cubic La4Ni3PtBi4 (#215) by r2SCAN => CBM effective mass 0.32 m0
CaCu2SiTe4 (I-42m) by LDA => CBM effective mass 0.56 m0
tetragonal Au2Bi2O2SSe (#99) by r²SCAN+rVV10 => CBM effective mass 0.26 m0
Na2AgScCl6 (R-3) by BEEF-vdW => CBM effective mass 1.49 m0
tetragonal AgCuCdSiSe4 (#82) by r2SCAN => CBM effective mass 0.10 m0
tetragonal Cu2AlGaTe4 (#82) by r2SCAN => CBM effective mass 0.23 m0
rhombohedral PbSi7C8 (#160) by r2SCAN => CBM effective mass 0.50 m0
trigonal GeSSe (#164) by r²SCAN+rVV10 (remark: doubtful: the gap is so narrow that the bands may be inverted) => CBM effective mass 0.31 m0
trigonal Mg6Se5O (#157) by HSE06 => CBM effective mass 0.23 m0
cubic MgZrIrTl (#216) by PBEsol => CBM effective mass 1.07 m0
cubic Ca2AlNbO6 (#225) by vdW-DF-cx => CBM effective mass 0.79 m0
orthorhombic Cu2SiSe2Te (#44) by r2SCAN => CBM effective mass 0.26 m0
orthorhombic BaGa2Se2Te2 (#66) by r2SCAN => CBM effective mass 0.35 m0
monoclinic Sr4PbTe4Se (#8) by r2SCAN (remark: doubtful) => CBM effective mass 0.21 m0
monoclinic In4BrCl3 (#8) by r2SCAN => CBM effective mass 0.29 m0
cubic Cs3SeO4F (#215) by PBEsol+D4 => CBM effective mass 0.55 m0